Task: estimate the HSE06 result for the Hf-Pt-Pd compound HfPtPd2 in I4/mmm.
Answer: formation energy per atom -1.04 eV/atom

Q: What does PET-OMat-S (machine-learned potential) give for the scandium niobium tin germanide Sc4Nb4Sn3Ge in I4mm?
A: The formation energy per atom is -0.48 eV/atom.

Q: What does HSE06 give for the Al-Tl-Bi compound AlTlBi2 in I-42d?
A: The formation energy per atom is 0.08 eV/atom.

Q: What does r²SCAN+rVV10+SOC give for pyrochlore Lu2Ti2O7 in Fd-3m (uniaxial [001] strain of +1%, laterally clamped)?
A: The strain-induced change in total energy is 1.340 meV atom⁻¹ and the applied uniaxial stress (σ > 0 for tension) is 3.787 GPa.

When GeO2 (P42/mnm) is measured, the optical gap is 5.35 eV (rutile, direct-allowed transition).
Task: estimate the DD-RSH-CAM result for rutile GeO2 in P42/mnm.
Answer: computed bandgap 5.41 eV

Task: estimate the r2SCAN result for the Cu-In-Ga compound Cu6InGa in P-6m2.
Answer: computed bandgap 0.00 eV

Q: What does optB88-vdW give for the scandium ruthenium cobalt carbide ScRuCo2C in P4/mmm (+2% (001) biaxial strain)?
A: The net magnetization is 0.20 μB/atom.

Q: What does MACE-MPA-0 (machine-learned potential) give for Rb7LiO4 in P-43m?
A: The max. Γ phonon freq. (computed cell) is 279.0 cm-1.

Task: estimate the HSEsol result for the hafnium titanium oxide HfTiO4 in Pmn21.
Answer: computed minimum vertical band gap 3.007 eV

Q: What does HSE06 give for the strontium vanadium tungsten oxide Sr2VWO6 in Fm-3m (remark: not the ground state)?
A: The maximum spin magnetic moment on a single atom is 2.161 μ_B.

Q: What does PBEsol give for Cs3Cl2I in P-3m1?
A: The minimum optical phonon frequency ω_min at the Γ point (imaginary modes negative) is 37.49 cm-1.

Task: estimate the HSE06 result for BaLuO6Br in P312 (at 6 GPa).
Answer: computed minimum vertical band gap 3.026 eV

Task: estimate the r2SCAN result for the cesium rubidium palladium telluride Cs3RbPd2Te4 in C2.
Answer: crystal density 5.243 g cm⁻³, mean nearest-neighbour (NN) spacing 3.125 Å, unit-cell edge length a 9.327 Å, unit-cell edge length b 11.17 Å, c-axis lattice parameter 8.170 Å and conventional unit-cell parameter β 116.1 degrees

Q: What does LDA give for Sr2CP2ClBr in Cm?
A: The computed bandgap is 1.28 eV.

Task: estimate the MACE-MPA-0 (machine-learned potential) result for the lutetium gold oxide LuAuO2 in R-3m.
Answer: Voigt–Reuss–Hill shear modulus 41.08 GPa, Young's modulus E in the Hill approximation 111.5 GPa, elastic tensor component C11 198.3 GPa, elastic tensor component C12 75.90 GPa, elastic tensor component C13 95.46 GPa and elastic tensor component C33 260.1 GPa

Task: estimate the r2SCAN result for Mg2TaN3 in C2/m.
Answer: unit-cell edge length a 5.350 Å, unit-cell edge length b 9.251 Å, c-axis lattice parameter 5.351 Å, crystal density 7.232 g cm⁻³, mean nearest-neighbour (NN) spacing 2.127 Å and conventional unit-cell parameter β 109.6 degrees